We ran r2SCAN meta-GGA on the (11-2) surface of Sr2Ca(BO3)2 (space group C2/m) and found that its ionisation energy is 5.0 eV. When the (010) surface of Mg2CdZn2Se5 (space group Imm2) is calculated with r²SCAN+rVV10, the ionisation energy is 6.4 eV. When the (100) surface of BaNb2O6 (space group Pmma) is calculated with r2SCAN meta-GGA, the ionisation energy is 6.1 eV. When AgSnON (010) (space group Pmc2_1) is calculated with r2SCAN meta-GGA, the ionisation energy is 5.7 eV. We ran r2SCAN meta-GGA on the (210) surface of BaCu2Te2 (space group Pnma) and found that its ionisation energy is 4.2 eV. We ran r2SCAN meta-GGA on antiperovskite Sr3SnO (110) (space group Pm-3m) and found that its ionisation energy is 1.8 eV. We ran r2SCAN meta-GGA on strontium oxyorthosilicate (101) (space group I4/mcm) and found that its ionisation energy is 4.5 eV. When the (0001) surface of Li2BiCo3O8 (space group R-3m) (no spin) is calculated with r²SCAN+U, the ionisation energy is 4.5 eV. We ran r²SCAN+rVV10 on Rb3CuTe2 (11-20) (space group R-3c) and found that its ionisation energy is 3.0 eV. We ran r²SCAN+rVV10 on CsHgBr3 (10-10) (space group P3_121) and found that its ionisation energy is 6.7 eV. When the (01-12) surface of MnSn(BO3)2 (space group R-3) is calculated with r²SCAN+U, the ionisation energy is 7.0 eV. We ran r2SCAN meta-GGA on a (010) slab of black phosphorus (P) and found that its ionisation energy is 4.8 eV. When AgCdGaTe3 (010) (space group Cm) is calculated with r²SCAN+rVV10, the ionisation energy is 5.3 eV. When Mg3HgTe4 (102) (space group I-42m) is calculated with r2SCAN meta-GGA, the ionisation energy is 5.8 eV. We ran r²SCAN+rVV10 on Ho2CCl2 (0001) (space group R-3m) (remark: 4f levels left out) and found that its ionisation energy is 6.0 eV. We ran r2SCAN meta-GGA on ScAsTe (101) (space group Pnma) and found that its ionisation energy is 4.4 eV. When gamma-magnesium dihydride (010) is calculated with r²SCAN+rVV10, the ionisation energy is 6.3 eV. When the (11-20) surface of NaCa3RuO6 (space group R-3c) is calculated with r2SCAN meta-GGA, the ionisation energy is 3.9 eV. When zinc-blende beryllium polonide (110) (space group F-43m) is calculated with r²SCAN+rVV10, the ionisation energy is 4.9 eV. We ran r2SCAN meta-GGA on the (11-20) surface of Sr3LuIrO6 (space group R-3c) and found that its ionisation energy is 2.3 eV. We ran r2SCAN meta-GGA on barium dioxide (110) (space group Pa-3) and found that its ionisation energy is 2.7 eV. We ran r2SCAN meta-GGA on the (130) surface of CsGdBeTe3 (space group Cmcm) and found that its ionisation energy is 4.8 eV. We ran r²SCAN+rVV10 on dibismuth triselenide (100) (space group Pnma) and found that its ionisation energy is 5.5 eV. We ran r2SCAN meta-GGA on Ag2ZnIn2S5 (010) (space group Cm) and found that its ionisation energy is 5.6 eV.